Calculated properties

## Ti6Si2P in P-62m
r²SCAN results
density: 4.52 g cm⁻³
energy above the lowest-energy combination of other phases: -17 meV/atom
cohesive energy Ec: 5.43 eV per atom
DOS at EF: 0.34 per eV per atom

## scandium rhodium oxide (ScRhO3) in R3c
r²SCAN results
high-frequency dielectric constant ε∞ (r2SCAN): 8.51